DFT results

When Ce1 O2 [Fm-3m, #225] (fluorite structure, (111)[11-2] shear, other stress components relaxed) is calculated with r²SCAN (remark: past the first instability in r2SCAN), the distance between the Ce-O neighbours that the load stretches most (at 21% shear strain) is 2.605 Å, the distance between the Ce-O neighbours that the load stretches most (at 24.5% shear strain) is 2.659 Å, the distance between the Ce-O neighbours that the load stretches most (at 28% shear strain) is 2.732 Å, the distance between the Ce-O neighbours that the load stretches most (at 31.5% shear strain) is 2.838 Å and the distance between the Ce-O neighbours that the load stretches most (at 35% shear strain) is 3.019 Å.